{"formula": "Sr2WMoO6", "sg": "P21/c", "xc": "r2SCAN+U", "distance to the next valence band of its spin [eV]": 0.61}
{"formula": "Ni5SnO10B2", "sg": "#62", "xc": "r2SCAN+U", "distance to the next valence band of its spin [eV]": 0.01}
{"formula": "IrZnBaO5", "sg": "#15", "xc": "r²SCAN", "distance to the next valence band of its spin [eV]": 0.00}
{"formula": "Ba4Ru3PoO12", "sg": "C2/m", "xc": "r²SCAN", "distance to the next valence band of its spin [eV]": 0.00}
{"formula": "MnMgO2", "sg": "#227", "xc": "r2SCAN+U", "distance to the next valence band of its spin [eV]": 0.00}
{"formula": "Ni2K2RbF7", "sg": "#139", "xc": "r2SCAN+U", "distance to the next valence band of its spin [eV]": 0.00}
{"formula": "Mn2Tl3Cl7", "sg": "#139", "xc": "r2SCAN+U+rVV10", "distance to the next valence band of its spin [eV]": 0.00}
{"formula": "MnFr2Br4", "sg": "#11", "xc": "r2SCAN+U+rVV10", "distance to the next valence band of its spin [eV]": 0.01}
{"formula": "PuAg2K2Te4", "sg": "#12", "xc": "r2SCAN+rVV10", "distance to the next valence band of its spin [eV]": 0.17}
{"formula": "RuPuPbO6", "sg": "#163", "xc": "r²SCAN", "distance to the next valence band of its spin [eV]": 0.04}
{"formula": "Tl6In3Br14", "sg": "P3", "xc": "r2SCAN+rVV10", "distance to the next valence band of its spin [eV]": 1.76}
{"formula": "Ga2AlCrO6", "sg": "R3", "xc": "r2SCAN+U", "distance to the next valence band of its spin [eV]": 0.06}
{"formula": "VNa6F8", "sg": "#225", "xc": "r2SCAN+U", "distance to the next valence band of its spin [eV]": 0.00}
{"formula": "Na3Fe2Se4", "sg": "Pnma", "xc": "r²SCAN", "distance to the next valence band of its spin [eV]": 0.00}
{"formula": "MnMgCs2F6", "sg": "#160", "xc": "r2SCAN+U", "distance to the next valence band of its spin [eV]": 0.00, "distance to the valence top of the other spin [eV]": 0.22}
{"formula": "Fe2CaBr8", "sg": "#12", "xc": "r2SCAN+U+rVV10", "distance to the next valence band of its spin [eV]": 0.00}